According to MN12-SX, LiNbO3-type zinc metagermanate has a calculated smallest direct gap of 3.269 eV and a hole mass (harmonic mean over directions) of 2.590 m_e.